Formula  Space group  Functional  Result  experimental value
monoclinic ordered Cs₀.₅Rb₀.₅Cl₃  P2/m  HSE06  theoretical least direct gap 3.82 eV; theoretical band gap with spin-orbit coupling 3.73 eV  -
rhombohedral Bi₂S₃  R3̄c  HSE06  theoretical least direct gap 1.79 eV; theoretical band gap with spin-orbit coupling 0.85 eV; theoretical least direct gap with spin-orbit coupling 0.92 eV  Bi2S3 (Pnma): smallest direct gap 1.7 eV (electrodeposited film), band gap 1.3 eV (298 K)
tetragonal Rb₂CuZnF₆  P4/mmm  HSE06  theoretical least direct gap 3.25 eV  -
Ba2Al2O5  Imma  GW (G0W0 from r²SCAN)  theoretical least direct gap 4.84 eV; quasiparticle weight at valence top 0.78; quasiparticle weight at conduction bottom 0.85; theoretical band gap with spin-orbit coupling 4.84 eV; theoretical least direct gap with spin-orbit coupling 4.84 eV  -
fluoborite (Mg₃(BO₃)F₃)  -  GW (G0W0 from r²SCAN)  theoretical least direct gap 9.64 eV; quasiparticle weight at valence top 0.82; quasiparticle weight at conduction bottom 0.89  -
rhombohedral NaTlBr₂  R3̄m  HSE06  theoretical least direct gap 3.85 eV; theoretical band gap with spin-orbit coupling 3.34 eV; theoretical least direct gap with spin-orbit coupling 3.66 eV  -
triclinic LaPdF₆  P1̄  HSE06  theoretical least direct gap 3.45 eV  -
monoclinic Mn₂Sb₃O₆Cl  P2/c  HSE06  theoretical least direct gap 3.25 eV; theoretical band gap with spin-orbit coupling 3.24 eV  -
triclinic AgIn₃Se₅  P1  HSE06  theoretical least direct gap 1.37 eV; theoretical band gap with spin-orbit coupling 1.32 eV  -
MgCN2  R-3m  GW (G0W0 from r²SCAN)  theoretical least direct gap 7.25 eV; quasiparticle weight at valence top 0.81; quasiparticle weight at conduction bottom 0.84  -
rhombohedral Na₂BaV₂O₇  R32  r²SCAN  theoretical least direct gap 4.03 eV  -
monoclinic K₃Y₂ScSe₆  C2/m  HSE06  theoretical least direct gap 3.18 eV; theoretical band gap with spin-orbit coupling 2.45 eV; theoretical least direct gap with spin-orbit coupling 3.14 eV  -
trigonal RbCr(SeO₄)₂  P3̄  HSE06  theoretical least direct gap 4.88 eV  -
monoclinic SnTeS₄  P2/m  HSE06  theoretical least direct gap 1.68 eV; theoretical band gap with spin-orbit coupling 1.28 eV; theoretical least direct gap with spin-orbit coupling 1.62 eV  -
monoclinic RbPdInF₆  C2  HSE06  theoretical least direct gap 3.63 eV; theoretical band gap with spin-orbit coupling 3.56 eV  -
K2YbMoO4(PO4)  Ibca  HSE06  theoretical least direct gap 4.78 eV  -